Pca21 Al:HfO2 (12.5% Al on the cation sublattice, 3.12% compensating V_O on the O sublattice, dopants filling adjacent (001) cation planes in sequence) (mechanically free, Hf28Al4O62 cell, lowest of the unconstrained pathways found for reversing the polarization of 32 formula units) was studied in DFT-PBEsol (remark: not checked against measurements), where its polarisation switching barrier equals 38.6 meV per formula unit.

Within DFT-PBEsol, polar orthorhombic (Pca21) HfO2 with Sr on 3.12% of the cation sites and compensating vacancies on 1.56% of the O sites (Hf31SrO63 SQS (one configuration), (001) film strained biaxially by -2%, collective polarization reversal, o-t-o path) (remark: not checked against measurements; the tetragonal structure is distorted) is found to have a polarisation switching barrier of 72.4 meV per formula unit, an energy of the switched state relative to the initial state, with the dopant sites unchanged of 33.4 meV per formula unit and a P_s along c (ΔP/2) of 55.1 μC cm⁻².

Pca2_1 Hf0.5Zr0.5O2:Ge with 6.25% Ge on the cation sublattice and 1.56% uncompensated O vacancies on the O sublattice (zero stress, single Hf15Zr15Ge2O63 SQS cell, homogeneous polarization switching with polar and spacer layers interchanged) was studied in DFT-r2SCAN (remark: not checked against measurements; another path to the same state is lower), where its polarisation switching barrier equals 56.4 meV per formula unit.

polar orthorhombic (Pca21) HfO2 with In on 6.25% of the cation sites and Nb on 6.25% of the cation sites (stress-free, one quasi-random Hf28In2Nb2O64 cell, uniform polarization reversal with the polar and spacer layers swapping roles) was studied in r2SCAN+rVV10 (remark: not checked against measurements), where its polarisation switching barrier equals 77.6 meV per formula unit, its energy of the switched state relative to the initial state, with the dopant sites unchanged equals 1.1 meV per formula unit and its P_s along c (ΔP/2) equals 54.3 μC cm⁻².